formula	symmetry	functional	result
SrZnOS	Cmcm	r2SCAN + SOC	magnitude of the valence-band spin splitting 0.00 meV; spin-splitting parameter α of the valence band 0.00 eV Å; SOC-induced conduction-band spin splitting 0.00 meV; conduction-band spin-splitting constant α 0.00 eV Å
Ba2Cu4SnSb3	P-4m2	r2SCAN meta-GGA	5p-projected electron count per Ba site in the occupied bands 6.0; normalized first moment of the occupied Ba 5p projected density of states about EF -13.49 eV; 3d-projected electron count per Cu site in the occupied bands 9.8; normalized first moment of the occupied Cu 3d projected density of states about EF -2.94 eV; 5s-projected electron count per Sn site in the occupied bands 1.7; normalized first moment of the occupied Sn 5s projected density of states about EF -6.98 eV
C12H20N14Ni	P-1, No. 2	r2SCAN+rVV10	average electron effective mass 1.80 m₀
V2Fe3Rh3	Pmmm, No. 47	r2SCAN meta-GGA	magnetization 0.69 T; spin polarization of the density of states at the Fermi level -73 %